Calculated properties

We ran transition-state theory on r²SCAN+rVV10 on the etch step H2O2(g) → OH (on its neighbour Si) + OH (on the site's own Si), with the surface's Si-Si (the named bond) parted, which frees SiF3(OH) (the first reaction of H2O2 near the Si-Si back bond of (*Si)SiF3; once the site has reacted with 2 HF) on Si(111):H with one H per top Si (lateral cell area of 1.15 nm²) (remark: this method missed its lab check on barriers; another bond may react more easily) and found that its common logarithm of the reaction frequency per free site in s⁻¹ at 25 °C, gas supplied at 1 Torr is -5.1, its common logarithm of the reaction frequency per free site in s⁻¹ at 250 °C, gas supplied at 1 Torr is -2.1, its common logarithm of the reaction frequency per free site in s⁻¹ at 600 °C, gas supplied at 1 Torr is -0.3, its log10(k/s⁻¹) from the adsorbed state at 25 °C is 0.8, its log10(k/s⁻¹) from the adsorbed state at 250 °C is 5.6 and its log10(k/s⁻¹) from the adsorbed state at 600 °C is 8.1.
We ran transition-state theory on rev-vdW-DF2//r²SCAN+rVV10 on the reaction O-W(NtBu)2(NMe2)* + H2O → O-W(NtBu)2(OH)* + HNMe2 (co-reactant's ligand exchange; following O-H* + W(NtBu)2(NMe2)2 → O-W(NtBu)2(NMe2)* + HNMe2; the grafted W is bonded to one O of the surface) on α-cristobalite SiO2(101) with 4.9 single silanols per nm² (1.63 nm² cell) (remark: r2SCAN+rVV10 missed its lab check on barriers; the products lie above the transition state) and found that its log10 of the number of barrier crossings per second per free site from the gas at 1 Torr, 100 °C is 2.7, its log10 of the number of barrier crossings per second per free site from the gas at 1 Torr, 200 °C is 2.3, its log10 of the number of barrier crossings per second per free site from the gas at 1 Torr, 300 °C is 2.1, its log10 of the number of barrier crossings per second per free site from the gas at 1 Torr, 400 °C is 1.9, its log10(k/s⁻¹) from the adsorbed state at 100 °C is 5.0 and its log10(k/s⁻¹) from the adsorbed state at 200 °C is 6.4.